DFT results

Hf2OsIr2Pt3 (C2/m)
functional: r2SCAN
calculated band gap: 0.0 eV

SiC: 4H-SiC with 1 B, 2 C and 1 N added, and 1 Si removed, in charge state +1, structure 3c145a
functional: PBEsol
energy from the start: -1.83 eV

Cu4TiS4 (I-42m), (001) surface
functional: HSE06, with the vacuum from r2SCAN+rVV10
ionisation energy by HSE06: 6.85 eV
electron affinity by HSE06 at the most stable face: 4.45 eV

La2LuYO6 (P21/c)
functional: r2SCAN
volume: 15 Å³/atom